Calculated properties

According to HSE06, an oxygen–hafnium divacancy (v_{O}–v_{Hf}) in HfO2 (#29) (remark: v_Hf(-4) may not be converged; v_Hf can rearrange into a lower defect) has a binding energy E_b (E_F = E_v + E_g/2, energy cost of separating the pair) of 3.22 eV.